As2S3 [#15]; DD-r²SCANH with spin-orbit coupling; minimum direct energy gap less the fundamental gap with the dielectric-dependent hybrid DD-r²SCANH 0.19 eV
GaSiCN [P3m1]; DD-r²SCANH with spin-orbit coupling; minimum direct energy gap less the fundamental gap with the dielectric-dependent hybrid DD-r²SCANH 0.00 eV